{"formula": "monoclinic Sn2PbSi2Ge5", "sg": "C2", "xc": "PBE+D3(BJ)", "density of states within about 0.4 eV of the Fermi energy [states/eV per atom]": 0.051}